Computed values

| Compound | Space group | Method | Reflectance at a wavelength of 450 nm [%] | Reflectance at a wavelength of 550 nm [%] | Reflectance at a wavelength of 633 nm [%] | Reflectance at a wavelength of 650 nm [%] |
|---|---|---|---|---|---|---|
| CaAg4ZnIn2 | R-3m | r²SCAN | 73 | 67 | 68 | 69 |
| Lu<sub>3</sub>Cu<sub>3</sub>Ga<sub>8</sub> | No. 71 | r²SCAN | 59 | 60 | 60 | 60 |
| La<sub>2</sub>TiIr<sub>4</sub>Ge<sub>3</sub> | No. 115 | r²SCAN | 48 | 46 | 45 | 44 |
| SrMg<sub>9</sub>Zn<sub>2</sub> | No. 141 | r²SCAN | 82 | 79 | 80 | 79 |
| Yb<sub>2</sub>In | No. 62 | r²SCAN | 57 | 57 | 58 | 57 |
| La<sub>2</sub>ZnN<sub>2</sub> | No. 139 | r²SCAN | 34 | 47 | 41 | 41 |
| ZrNbRh<sub>6</sub> | No. 194 | r²SCAN | 62 | 59 | 57 | 55 |
| Ni<sub>4</sub>Cu<sub>3</sub>Ga<sub>2</sub> | No. 164 | r²SCAN | 48 | 56 | 60 | 61 |